An In atom (neighbours O at 2.13, 2.13, 2.15, 2.17 and 2.18 Å; nearest metal Zn at 2.97 Å; 5.35 Å from the defect) at an O vacancy (charge +1; the missing O was bonded to 4 Zn; nearest metals Zn at 1.9 Å, Zn at 1.9 Å, Zn at 2.0 Å, Zn at 2.1 Å and Zn at 3.5 Å) in non-crystalline In-Zn oxide of metal composition In:Zn = 1:5 was studied in HSE06 on r²SCAN geometries (remark: a learned potential made the glass; it may ionize in a larger cell; this form is never the stable one in HSE06), where its Ns↑ − Ns↓ in the atom's PAW sphere equals 0.002 electrons, its spin-up minus spin-down p occupancy of the atom's PAW sphere equals 0.000 electrons and its d spin density integrated over the atom's PAW sphere equals 0.000 electrons.
An O atom (neighbours Ga at 1.92 Å (which has 4 O), In at 2.20 Å (4 O), In at 2.24 Å (5 O), In at 2.35 Å (6 O); 2.7 Å from the defect) at an O vacancy (charge +1; the missing O was bonded to 2 In and 2 Zn; nearest metals Zn at 1.9 Å, In at 2.2 Å, In at 2.3 Å, Zn at 2.5 Å and Zn at 3.2 Å) in a-InGaZnO4 (cooling rate 270 K/ps) was studied in r2SCAN meta-GGA (remark: a learned potential made the glass; this form is never the stable one in HSE06), where its Ns↑ − Ns↓ in the atom's PAW sphere equals 0.009 electrons and its spin-up minus spin-down p occupancy of the atom's PAW sphere equals 0.035 electrons.